DFT results

r2SCAN gives the As vacancy at the Ga core of the Frank partial of vacancy type in GaAs (space group F-43m) (Burgers vector 1/3⟨111⟩, line along ⟨110⟩, fault plane (111), lowest core structure found, one defect per 16.0 Å of line) a distance r from the core center, most stable site, charge state -1 of 0.8 Å.